Simulation summary

According to r²SCAN+rVV10, a neutral nitrogen vacancy (V_{N}) in Ti6NO (space group R-3) (32-atom cell, from the pure elements) has a defect formation energy of 4.42 eV.